First-principles data

- a free-standing (100) film of 6 cation layers cut from non-polar orthorhombic (Pbcn) Hf0.5Zr0.5O2, indexed on a 4.9 × 5.7 × 5.2 Å cell, Hf and Zr in alternate planes, with 1 × (O replaced by NH) on each face per 30 Å² cell: one-shot HSE06 on r²SCAN+rVV10 orbitals and geometries (remark: not checked against measurements; it may have no barrier to the lower form; sensitive to the arrangement of H; only metastable; the k-mesh can miss a band edge) average ionization potential of the two surfaces 6.75 eV, mean of the top- and bottom-surface EAs 1.80 eV, calculated energy band gap (counting any surface states) 5.0 eV
- unsupported 6-cation-layer (010) slab cleaved from ferroelectric o-HfO2 (Pca21), polar axis c, 2×1 cell, bare, doped with 1 Si for Hf per 53 Å² cell, dopants in the second cation layer at the face with the higher vacuum level before doping: one-shot HSE06 on r²SCAN+rVV10 orbitals and geometries (remark: not checked against measurements; the k-mesh can miss a band edge) ionization potential, face with the higher vacuum level before doping 8.64 eV, IE on the side of the slab with the lower vacuum level before doping 8.88 eV, electron affinity of the surface that had the higher vacuum level before doping 3.16 eV, EA on the side with the lower vacuum level before dopant incorporation 3.40 eV, calculated energy band gap (counting any surface states) 5.5 eV
- freestanding HfO2 membrane with (001) faces and 6 cation layers, derived from the monoclinic P21/c polymorph, 2 × 1 lateral supercell, no passivation, Sm_Hf ×2 and V_O ×1 per 53 Å² cell, dopants in the mid-slab layers: one-shot HSE06 on r²SCAN+rVV10 orbitals and geometries (remark: not checked against measurements; the doped film is only metastable; the k-mesh can miss a band edge; 4f levels left out) ionization potential (IP) at the face with the higher vacuum level 8.19 eV, ionization potential (IP) at the face with the lower vacuum level 7.63 eV, EEA on the high-vacuum-level side of the film 3.35 eV, EA (lower-vacuum-level face) 2.79 eV, calculated energy band gap (counting any surface states) 4.8 eV
- t-Hf0.5Zr0.5O2 (101) slab in vacuum (P42/nmc, 6 cation layers), orientation indexed in a 3.6 × 3.6 × 5.2 Å cell, Hf/Zr plane-by-plane ordering, bare, Mg_Hf (1) with V_O (1) per 45 Å² cell, dopants in the middle of the film: one-shot HSE06 on r²SCAN+rVV10 orbitals and geometries (remark: not checked against measurements; includes the doped film's leaving its phase; the k-mesh can miss a band edge) ionization potential (IP) at the face with the higher vacuum level 7.43 eV, ionization potential (IP) at the face with the lower vacuum level 7.36 eV, EEA on the high-vacuum-level side of the film 2.14 eV, EA (lower-vacuum-level face) 2.06 eV, calculated energy band gap (counting any surface states) 5.3 eV
- unsupported 5-cation-layer (111) slab cleaved from ferroelectric o-HfO2 (Pca21), c as the polar axis, 4 surface oxygen exchanged one-for-one for NH on each side per 45 Å² cell: r²SCAN+rVV10 (remark: not checked against measurements; sensitive to the arrangement of H; the k-mesh can miss a band edge) ionization energy (IE) of the surface toward which the polarization points 3.82 eV, ionisation energy at the polarisation's negative face 5.25 eV, calculated energy band gap (counting any surface states) 2.8 eV
- a free-standing (100) film of 6 cation layers cut from polar orthorhombic (Pca21) Hf0.5Zr0.5O2, polar axis c, Hf and Zr in alternate planes, 1×2 cell, bare, doped with 2 Sm for Hf and 1 O vacancy per 51 Å² cell, dopants in the outermost cation layer at the face with the lower vacuum level before doping: one-shot HSE06 on r²SCAN+rVV10 orbitals and geometries (remark: not checked against measurements; the doped film is only metastable; the k-mesh can miss a band edge; 4f levels left out) ionization potential, face with the higher vacuum level before doping 8.36 eV, IE on the side of the slab with the lower vacuum level before doping 6.82 eV, electron affinity of the surface that had the higher vacuum level before doping 3.40 eV, EA on the side with the lower vacuum level before dopant incorporation 1.86 eV, calculated energy band gap (counting any surface states) 5.0 eV